DFT results

Crystal  Case  Method  Remark  Result
perovskite-type KTaO3  (110) film at 0% biaxial strain, space group Pm-3m  DD-PBE0 on r2SCAN+rVV10 geometries  not checked against measurements  calculated band gap 3.76 eV
polar orthorhombic Hf0.5Zr0.5O2 (space group Pca2_1) with 3.12% of the cations replaced by Zn and 3.12% by W  stress-free, one quasi-random Hf15Zr15ZnWO64 cell  r2SCAN+rVV10  not checked against measurements  calculated band gap (counting any defect levels) 2.82 eV
Sr:Hf0.5Zr0.5O2 in the antipolar Pbca phase, 3.12 cation% Sr, with compensating V_O on 1.56% of O sites  clamped to the polar phase's (111) plane at -1% biaxial strain, in its own lowest orientation, one quasi-random Zr16Hf15SrO63 cell  DFT (r2SCAN)  not checked against measurements  calculated band gap (counting any defect levels) 4.49 eV
zinc blende ZnO doped with Si on 4.17% of cation sites, charge-compensated by cation vacancies on 4.17% of cation sites  stress-free, one quasi-random Zn44Si2O48 cell  DFT (r2SCAN)  the same calculation in HSE06 missed its lab check  calculated band gap (counting any defect levels) 1.02 eV
NaCl-type GaN with 12.5% Li and 25% Hf substitution on the cation sublattice  stress-free, one quasi-random Ga30Hf12Li6N48 cell  DFT (PBEsol)  the same calculation in HSE06 missed its lab check  calculated band gap (counting any defect levels) 1.63 eV
ZrSSe-on-HfSe2 bilayer, AbC AbC stacked, with the ZrSSe layer ordered S-Zr-Se upward  sites lettered from the bottom, anions in capitals, strained to a common lattice  HSE06 on r2SCAN+rVV10 geometries  not checked against measurements  calculated band gap 1.11 eV
antipolar orthorhombic ZrO2 (space group Pbca) in which lanthanum substitutes for 6.25% of the cations and chlorine for 3.12% of the anions  stress-free, one quasi-random Zr30La2O62Cl2 cell  HSE06 on r2SCAN+rVV10 geometries  not checked against measurements  calculated band gap (counting any defect levels) 5.12 eV
polar orthorhombic (Pca21) ZrO2 with La on 3.12% of the cation sites and H on 1.56% of the anion sites  stress-free, one quasi-random Zr31LaO63H cell, uniform polarization reversal with oxygen crossing the cation planes, through Pbcm  HSE06 on r2SCAN+rVV10 geometries  -  calculated band gap (at the transition state) 5.47 eV